GaScN2 (P-3m1), on the lattice of GaAlN2
functional: rev-vdW-DF2
computed Eg (direct): 1.927 eV

Ti2CaSrN4 (P4mm)
functional: DFT-PBEsol
lowest optical phonon frequency at Γ (imaginary shown as negative): 110.6 cm⁻¹

Zn5Ag (Cmmm)
functional: r²SCAN+rVV10
electronic density of states near the Fermi level (within about 0.2 eV): 0.268 states/eV per atom

Ti4PtAl5 (P4/mmm)
functional: EAM (force field)
remark: doubtful: it relaxed to a cell whose proportions differ from the given one's by over 8%
V/N: 16.9 Å3/atom

C3I3N3 (R-3c)
functional: rVV10
GH: 8.57 GPa
polycrystalline Young's modulus (Hill): 22.11 GPa
isotropic Poisson ratio (VRH): 0.290

wurtzite-derived Mg2PN3, [001] axis strained uniaxially by +1.5%
functional: N12
50th-percentile optical transition energy: 9.137 eV
energy relative to the unstrained structure: 1.128 meV atom⁻¹
uniaxial stress (tension positive): 2.455 GPa

Ta2SrBaO6 (P4/mmm)
functional: DFT-HSE06
computed band gap: 0.00 eV

Ge2Sn3C3 (Pm), +1.5% uniaxial strain along [100]
functional: DFT-PBEsol
V/N: 17.8 Å3/atom